First-principles data

DD-r²SCANH with spin-orbit coupling predicts that monoclinic LaTaO4 [P21/c] has a calculated band gap of 5.8 eV.